Within r2SCAN meta-GGA, Zr₃GaBiN₂ (P2₁/m) is found to have a B0 of 128 GPa.

NiAl₂S₃ (Cmc2₁) was studied in r2SCAN meta-GGA, where its atomic volume equals 18 Å3/atom.

CsIr(SO4)2 (C2/m) was studied in the study of doping limits (r2SCAN, against HSE06's band edges), where its E_CBM − E_pin for n-type doping equals 2.34 eV.

Within r2SCAN+rVV10, Ba2SnP2Te (Pnma) is found to have an atomic volume of 33 Å3/atom.

CdAlBS₄ (I4̄) was studied in r2SCAN+rVV10, where its formation energy equals -0.8 eV/atom.

The (001) surface of Ba2Bi (I4/mmm) was studied in r2SCAN+rVV10, where its vacuum work function equals 1.7 eV.

Within r2SCAN+rVV10, CuGaTeS (I212121) is found to have an atomic volume of 22 Å3/atom.

The (213) surface of Cs2(N3)I (I4/mmm) was studied in r2SCAN+rVV10, where its surface energy equals 0.3 J/m^2.

a Ga₂IrO₆(101) slab (Pnnm) was studied in r2SCAN meta-GGA, where its surface energy equals 0.6 J/m^2.

Within r2SCAN meta-GGA, Ti₃Ge₃Sb₂As (P4/nmm) is found to have a mass per unit volume of 6.94 g/cc, an energy above the convex hull of competing phases of 54 meV per atom, a crystal binding energy relative to isolated atoms of 4.22 eV/atom and a DOS at EF of 0.39 per eV per atom.

CdSnS₂ (R3̄m) was studied in r2SCAN+rVV10, where its formation energy equals -0.6 eV/atom.

Within r2SCAN meta-GGA, Sr10Ce2Cu3O6N6 (C2/m) is found to have an atomic volume of 17 Å3/atom.